Computed values

Task: estimate the MACE-MPA-0 (machine-learned potential) result for TiNb2Ge6 (space group #21).
Answer: G_H 104.2 GPa, Young's modulus (Voigt–Reuss–Hill average) 258.4 GPa, VRH Poisson's ratio 0.240, v_L (polycrystal) 6.332 km/s, polycrystalline transverse sound velocity 3.703 km/s and θ_D from elastic constants 482.6 K

Q: What does MACE-MPA-0 (machine-learned potential) give for Ac2Cu2O5 (space group #12)?
A: The G_H is 44.50 GPa, the Young's modulus (Voigt–Reuss–Hill average) is 117.0 GPa, the VRH Poisson's ratio is 0.315, the v_L (polycrystal) is 4.591 km/s, the polycrystalline transverse sound velocity is 2.386 km/s and the θ_D from elastic constants is 318.1 K.

Task: estimate the rev-vdW-DF2 result for In3GaTe2S2 (space group Pm).
Answer: G_H 12.49 GPa, Young's modulus (Voigt–Reuss–Hill average) 32.10 GPa, highest Γ-point phonon frequency of the simulation cell 259.3 cm^-1, mixing energy relative to Ga2TeS and In2TeS in the R3m structure 30.09 meV per atom and VRH Poisson's ratio 0.285

Task: estimate the PET-OMAD-S (machine-learned potential) result for LaLuW2O8 (space group #5).
Answer: G_H 38.47 GPa, Young's modulus (Voigt–Reuss–Hill average) 102.0 GPa, highest Γ-point phonon frequency of the simulation cell 769.9 cm^-1, mixing energy relative to LuWO4 and LaWO4 in the C2/c structure 12.55 meV per atom, VRH Poisson's ratio 0.326 and v_L (polycrystal) 4.151 km/s

Q: What does PET-OMat-S (machine-learned potential) give for ordered CsCaP0.5Sb0.5 (space group #99)?
A: The G_H is 10.03 GPa, the Young's modulus (Voigt–Reuss–Hill average) is 25.10 GPa, the stiffness matrix element C11 is 37.64 GPa, the stiffness matrix element C12 is 6.34 GPa, the stiffness matrix element C13 is 10.02 GPa and the stiffness matrix element C33 is 24.97 GPa.

Q: What does SevenNet-l3i5 (machine-learned potential) give for ordered Sr0.5Ca0.5F (space group #166)?
A: The G_H is 23.00 GPa, the Young's modulus (Voigt–Reuss–Hill average) is 56.54 GPa, the stiffness matrix element C11 is 78.22 GPa, the stiffness matrix element C12 is 25.91 GPa, the stiffness matrix element C13 is 14.31 GPa and the stiffness matrix element C33 is 55.03 GPa.

Task: estimate the EAM (force field) result for CoPd8 (space group I4/mmm).
Answer: G_H 55.83 GPa, Young's modulus (Voigt–Reuss–Hill average) 153.3 GPa, stiffness matrix element C11 291.3 GPa, stiffness matrix element C12 132.3 GPa, stiffness matrix element C13 179.5 GPa and stiffness matrix element C33 243.9 GPa

Q: What does DFT (r2SCAN) give for Li3TaNb2Co3Al3 (space group Cc)?
A: The G_H is 88.40 GPa, the Young's modulus (Voigt–Reuss–Hill average) is 218.4 GPa, the VRH Poisson's ratio is 0.235, the v_L (polycrystal) is 6.196 km/s, the polycrystalline transverse sound velocity is 3.645 km/s and the θ_D from elastic constants is 506.1 K.

Q: What does DFT-PBEsol give for Sc4CSn2 (space group #139)?
A: The G_H is 47.21 GPa, the Young's modulus (Voigt–Reuss–Hill average) is 119.6 GPa, the stiffness matrix element C11 is 194.2 GPa, the stiffness matrix element C12 is 33.09 GPa, the stiffness matrix element C13 is 32.59 GPa and the stiffness matrix element C33 is 182.4 GPa.

Q: What does MACE-MPA-0 (machine-learned potential) give for Ba4S3O (space group P-43m)?
A: The G_H is 8.39 GPa, the Young's modulus (Voigt–Reuss–Hill average) is 23.45 GPa, the highest Γ-point phonon frequency of the simulation cell is 250.2 cm^-1, the mixing energy relative to BaO and BaS in the F-43m structure is 45.76 meV per atom, the VRH Poisson's ratio is 0.397 and the v_L (polycrystal) is 3.738 km/s.

Task: estimate the MACE-MPA-0 (machine-learned potential) result for GeSi13 (space group #160).
Answer: G_H 48.27 GPa, Young's modulus (Voigt–Reuss–Hill average) 121.8 GPa, stiffness matrix element C11 161.0 GPa, stiffness matrix element C12 53.36 GPa, stiffness matrix element C13 41.05 GPa and stiffness matrix element C33 172.2 GPa

Q: What does SevenNet-l3i5+D3(BJ) (machine-learned potential) give for Y2LuScO6 (space group P21/c)?
A: The G_H is 75.65 GPa, the Young's modulus (Voigt–Reuss–Hill average) is 196.2 GPa, the VRH Poisson's ratio is 0.296, the v_L (polycrystal) is 6.404 km/s, the polycrystalline transverse sound velocity is 3.445 km/s and the θ_D from elastic constants is 488.7 K.

Q: What does PET-OMat-S (machine-learned potential) give for Ir6Fe3Ni5 (space group #38)?
A: The G_H is 119.5 GPa, the Young's modulus (Voigt–Reuss–Hill average) is 302.2 GPa, the highest Γ-point phonon frequency of the simulation cell is 259.2 cm^-1, the mixing energy relative to Ir3Ni4 and Ir3Fe4 in the I4/mmm structure is -34.96 meV per atom, the VRH Poisson's ratio is 0.264 and the v_L (polycrystal) is 4.974 km/s.

Q: What does DFT-PBEsol give for CsLiSnCl6 (space group #149)?
A: The G_H is 5.84 GPa, the Young's modulus (Voigt–Reuss–Hill average) is 15.35 GPa, the stiffness matrix element C11 is 23.44 GPa, the stiffness matrix element C12 is 9.67 GPa and the stiffness matrix element C13 is 9.39 GPa.

Q: What does rVV10 give for Hf2TiSe6 (space group #162)?
A: The G_H is 22.66 GPa, the Young's modulus (Voigt–Reuss–Hill average) is 56.23 GPa, the stiffness matrix element C11 is 108.7 GPa, the stiffness matrix element C12 is 24.73 GPa, the stiffness matrix element C13 is 12.97 GPa and the stiffness matrix element C33 is 42.83 GPa.

Task: estimate the DFT-PBEsol result for RbCaCO3F (space group #187).
Answer: G_H 26.99 GPa, Young's modulus (Voigt–Reuss–Hill average) 69.71 GPa, stiffness matrix element C11 96.27 GPa, stiffness matrix element C12 33.62 GPa and stiffness matrix element C13 34.04 GPa

Q: What does MACE-MPA-0 (machine-learned potential) give for ordered Ta1.5Nb0.5NiSi2 (space group #8)?
A: The G_H is 132.9 GPa, the Young's modulus (Voigt–Reuss–Hill average) is 334.2 GPa, the highest Γ-point phonon frequency of the simulation cell is 435.9 cm^-1, the mixing energy relative to Nb2NiSi2 and Ta2NiSi2 in the Immm structure is 1.093 meV per atom, the VRH Poisson's ratio is 0.257 and the v_L (polycrystal) is 6.296 km/s.

Q: What does PET-OMat-S (machine-learned potential) give for MgFeF4 (space group #15)?
A: The G_H is 36.53 GPa, the Young's modulus (Voigt–Reuss–Hill average) is 95.22 GPa, the VRH Poisson's ratio is 0.303, the v_L (polycrystal) is 5.932 km/s, the polycrystalline transverse sound velocity is 3.151 km/s and the θ_D from elastic constants is 461.2 K.

Task: estimate the SevenNet-0 (machine-learned potential) result for Pd6AlSn2 (space group P-62m) (remark: doubtful: it relaxed to a cell whose proportions differ from the given one's by over 8%).
Answer: G_H 24.62 GPa, Young's modulus (Voigt–Reuss–Hill average) 69.71 GPa, stiffness matrix element C11 189.4 GPa, stiffness matrix element C12 137.0 GPa, stiffness matrix element C13 126.2 GPa and stiffness matrix element C33 134.6 GPa

Q: What does PET-OMat-S (machine-learned potential) give for AgSbSe3 (space group #12)?
A: The G_H is 10.79 GPa, the Young's modulus (Voigt–Reuss–Hill average) is 28.87 GPa, the VRH Poisson's ratio is 0.337, the v_L (polycrystal) is 2.827 km/s, the polycrystalline transverse sound velocity is 1.401 km/s and the θ_D from elastic constants is 153.8 K.

Task: estimate the PET-MAD-S 1.6 (machine-learned potential) result for ordered Cs0.5K0.5MgSb0.75As0.25 (space group #107).
Answer: G_H 13.69 GPa, Young's modulus (Voigt–Reuss–Hill average) 33.45 GPa, highest Γ-point phonon frequency of the simulation cell 291.9 cm^-1, mixing energy relative to CsKMg2Sb2 and CsKMg2As2 in the P4mm structure 9.605 meV per atom, VRH Poisson's ratio 0.222 and v_L (polycrystal) 3.226 km/s

Task: estimate the PET-OMat-S (machine-learned potential) result for Fe8Ni2InGa3 (space group Pm).
Answer: G_H 58.09 GPa, Young's modulus (Voigt–Reuss–Hill average) 152.7 GPa, highest Γ-point phonon frequency of the simulation cell 277.4 cm^-1, mixing energy relative to Fe4NiGa2 and Fe4NiIn2 in the R-3m structure 12.18 meV per atom, VRH Poisson's ratio 0.314 and v_L (polycrystal) 5.055 km/s

Task: estimate the EAM (force field) result for Ni4Co8PdPt3 (space group #156).
Answer: G_H 57.40 GPa, Young's modulus (Voigt–Reuss–Hill average) 155.9 GPa, stiffness matrix element C11 267.2 GPa, stiffness matrix element C12 164.1 GPa, stiffness matrix element C13 124.7 GPa and stiffness matrix element C33 291.1 GPa

Task: estimate the SevenNet-0 (machine-learned potential) result for FePd6Au5 (space group #65).
Answer: G_H 27.93 GPa, Young's modulus (Voigt–Reuss–Hill average) 78.95 GPa, VRH Poisson's ratio 0.413, v_L (polycrystal) 3.643 km/s, polycrystalline transverse sound velocity 1.401 km/s and θ_D from elastic constants 186.5 K